PBEsol+DMFT gives orthorhombic Ti4Zr4Bi3Sb (No. 38) a maximum dynamically screened moment of a d shell in the paramagnetic state of 0.503 Bohr magnetons, a max. instantaneous d moment of 1.762 Bohr magnetons and a ratio of the quasiparticle effective mass to the band mass of 1.282.
DFT (r2SCAN) gives cubic Cs3AgBr4 (No. 221) an electron effective mass m* of 0.40 m₀.
PET-OMAD-S+D3(BJ) (machine-learned potential) gives InGa3Al2As6 (Pmm2) an E_f of -0.26 eV per atom.
DFT (PBEsol) predicts that trigonal ordered Ga0.25In0.75As (No. 164) has a volume per atom of 21.8 Å³/atom.
DFT (PBEsol) gives Rb2AcYTe4 (P2/m) (remark: doubtful) an electron effective mass m* of 0.47 m₀.
optB88-vdW predicts that monoclinic Ga3AlN2SbP (No. 8) has an E_f of -0.25 eV per atom.
DFT (PBEsol) gives orthorhombic Ba2CdBiAs (No. 36) a volume per atom of 34.7 Å³/atom.
DFT (PBEsol) gives rhombohedral Hf2IrCo3 (No. 166) (remark: doubtful: it relaxed to a cell whose proportions differ from the given one's by over 8%) an E_f of -0.52 eV per atom.